Q: What does LDA give for InGaAs$_{2}$ (Cmmm)?
A: The energy of mixing from InAs and GaAs in the P42/mnm structure is 10.47 meV/atom.